## Mg2CdZnS4 (P3m1)
PET-OMat-S (machine-learned potential) results
Voigt–Reuss–Hill shear modulus: 20.63 GPa
Hill-averaged Young's modulus: 55.21 GPa
elastic constant C11: 84.70 GPa
elastic constant C12: 44.46 GPa
elastic constant C13: 39.16 GPa
elastic constant C33: 96.51 GPa

## RbKMgCl4 (I4mm)
PET-OMat-S (machine-learned potential) results
Voigt–Reuss–Hill shear modulus: 10.10 GPa
Hill-averaged Young's modulus: 26.07 GPa
elastic constant C11: 39.45 GPa
elastic constant C12: 9.62 GPa
elastic constant C13: 12.70 GPa
elastic constant C33: 38.38 GPa

## CsScSTe (#160)
PET-OMat-S (machine-learned potential) results
Voigt–Reuss–Hill shear modulus: 21.47 GPa
Hill-averaged Young's modulus: 53.67 GPa
elastic constant C11: 62.53 GPa
elastic constant C12: 19.39 GPa
elastic constant C13: 20.63 GPa
elastic constant C33: 76.77 GPa

## Cs₃KH₄ (#65)
LDA results
Voigt–Reuss–Hill shear modulus: 8.48 GPa
Hill-averaged Young's modulus: 21.45 GPa
maximum zone-centre phonon frequency ω_max of the modelled cell: 751.9 cm^-1
Poisson's ratio (Hill): 0.264
longitudinal acoustic velocity (polycrystalline average): 2.799 km/s
transverse elastic wave velocity in the polycrystal: 1.585 km/s

## ScGa2AlN4 (Pmm2)
N12 results
Voigt–Reuss–Hill shear modulus: 81.80 GPa
Hill-averaged Young's modulus: 213.0 GPa
Poisson's ratio (Hill): 0.302
longitudinal acoustic velocity (polycrystalline average): 7.761 km/s
transverse elastic wave velocity in the polycrystal: 4.134 km/s

## VReS₃Te (#156)
HSE06+D3(BJ) results
Voigt–Reuss–Hill shear modulus: 56.99 GPa
Hill-averaged Young's modulus: 137.5 GPa
elastic constant C11: 220.1 GPa
elastic constant C12: 36.56 GPa
elastic constant C13: 30.05 GPa
elastic constant C33: 108.4 GPa

## GaAlO₃ (#148)
PET-OMAD-S (machine-learned potential) results
Voigt–Reuss–Hill shear modulus: 118.2 GPa
Hill-averaged Young's modulus: 301.5 GPa
elastic constant C11: 416.8 GPa
elastic constant C12: 159.0 GPa
elastic constant C13: 121.0 GPa
elastic constant C33: 389.0 GPa

## Ta₅MoCN₅ (#156)
SevenNet-0 (machine-learned potential) results
Voigt–Reuss–Hill shear modulus: 126.4 GPa
Hill-averaged Young's modulus: 334.4 GPa
elastic constant C11: 465.7 GPa
elastic constant C12: 208.9 GPa
elastic constant C13: 207.8 GPa
elastic constant C33: 684.9 GPa

## Ba₂MgS₃ (#71)
GGA-PBEsol results
Voigt–Reuss–Hill shear modulus: 23.12 GPa
Hill-averaged Young's modulus: 60.01 GPa
Poisson's ratio (Hill): 0.298
longitudinal acoustic velocity (polycrystalline average): 4.444 km/s
transverse elastic wave velocity in the polycrystal: 2.386 km/s

## Ag₅Pt (#47)
MACE-MPA-0 (machine-learned potential) results
Voigt–Reuss–Hill shear modulus: 32.88 GPa
Hill-averaged Young's modulus: 88.90 GPa
Poisson's ratio (Hill): 0.352
longitudinal acoustic velocity (polycrystalline average): 3.515 km/s
transverse elastic wave velocity in the polycrystal: 1.680 km/s
elastic Debye temperature θ_D: 216.9 K

## Yb₂AgRu₃Si₄ (#21)
PET-OMat-S (machine-learned potential) results
Voigt–Reuss–Hill shear modulus: 65.66 GPa
Hill-averaged Young's modulus: 170.9 GPa
maximum zone-centre phonon frequency ω_max of the modelled cell: 453.5 cm^-1
energy relative to the composition-weighted average of YbRu₂Si₂ and YbAg₂Si₂ in their I4/mmm forms: 41.72 meV/atom
Poisson's ratio (Hill): 0.302
longitudinal acoustic velocity (polycrystalline average): 5.176 km/s

## Ru₃Ni₃Ge₂Si (#189)
MACE-MPA-0 (machine-learned potential) results
Voigt–Reuss–Hill shear modulus: 78.52 GPa
Hill-averaged Young's modulus: 208.8 GPa
elastic constant C11: 302.3 GPa
elastic constant C12: 122.7 GPa
elastic constant C13: 183.5 GPa
elastic constant C33: 252.2 GPa

## B₅N₂P₂As (#8)
SevenNet-l3i5 (machine-learned potential) results
remark: doubtful: it relaxed to a cell whose proportions differ from the given one's by over 8%
Voigt–Reuss–Hill shear modulus: 131.9 GPa
Hill-averaged Young's modulus: 321.8 GPa
Poisson's ratio (Hill): 0.220
empirically predicted hardness H_V: 19.92 GPa
longitudinal acoustic velocity (polycrystalline average): 9.654 km/s
transverse elastic wave velocity in the polycrystal: 5.786 km/s

## ZnSm₂Y (#99)
PET-OMat-S (machine-learned potential) results
Voigt–Reuss–Hill shear modulus: 23.41 GPa
Hill-averaged Young's modulus: 58.84 GPa
elastic constant C11: 67.59 GPa
elastic constant C12: 26.24 GPa
elastic constant C13: 30.38 GPa
elastic constant C33: 54.70 GPa

## BaHBr₂ (#10)
GGA-PBEsol results
Voigt–Reuss–Hill shear modulus: 10.50 GPa
Hill-averaged Young's modulus: 28.03 GPa
Poisson's ratio (Hill): 0.335
longitudinal acoustic velocity (polycrystalline average): 3.074 km/s
transverse elastic wave velocity in the polycrystal: 1.532 km/s
elastic Debye temperature θ_D: 169.2 K

## SrMgZnSi₂ (#119)
SevenNet-l3i5 (machine-learned potential) results
Voigt–Reuss–Hill shear modulus: 21.35 GPa
Hill-averaged Young's modulus: 56.28 GPa
elastic constant C11: 74.86 GPa
elastic constant C12: 28.81 GPa
elastic constant C13: 41.82 GPa
elastic constant C33: 98.77 GPa